DFT results

According to Stillinger-Weber (force field), Cd6S2Te3Se (P1) has a cell volume per atom of 30 Å³ per atom.
At the PBEsol+DMFT level, Ta2Ti3Ir (R-3m) shows a calculated band gap Eg of 0.0 eV.
According to HSE06, Nb2Ta2V (#12) has a lowest optical phonon frequency at Γ (imaginary shown as negative) of 68.62 1/cm.
At the HSE06 level, Mg3N6TiZr2 (#12) shows a max. Γ phonon freq. (computed cell) of 683.7 1/cm and a MgTiN2–MgZrN2 mixing energy (R-3m endmembers as reference) of 23.73 meV per atom.
According to r²SCAN, Mg2Zn5Se7 (R3m) has a cell volume per atom of 24 Å³ per atom.
According to r²SCAN, Al2Se6Zn3 (#146) has a static relative permittivity of 9.
At the PBEsol level, GeSiZr4 (#97) shows a bulk modulus B of 132 GPa.
At the PBEsol level, Cu2Sc2S3Te (C2) shows a bulk modulus B of 77 GPa.
According to PET-OMat-S (machine-learned potential), AuBa (#166) (remark: without LO-TO splitting) has an ω_max(Γ) of 105 1/cm.
At the HSEsol+SOC level, PbSSeSn (#10) (+1.6% (010) biaxial strain, out-of-plane dimension fixed) shows a calculated band gap Eg of 0.0 eV.
At the optPBE-vdW level, GaTiZr4 (#123) shows a DOS near EF (about ±0.4 eV) of 1.244 states/eV per atom.
According to LDA, HNaRb2Te (#123) has a cell volume per atom of 29 Å³ per atom.